DFT results

formula	symmetry	method	result
C24H24O18Yb2	P-1, #2	r2SCAN+rVV10	K0 29 GPa
Hg4CdSe5	I-4m2	r2SCAN+rVV10	imaginary part of the interband dielectric function at 3 eV 6.5; imaginary part of the interband dielectric function at 5 eV 6.3
Zr3NbTe8	R-3m	r2SCAN+rVV10	color coordinate L* 59; CIELAB a* 8; b* -2; CIELAB chroma C* 8
Ba1 Cl6 Os1	R-3m, #166	r2SCAN+rVV10	hull distance 19 meV/atom; atomization energy per atom 3.88 eV atom⁻¹; ρ 4.45 g/cm3; ΔHf (incl. SOC) -1.532 eV atom⁻¹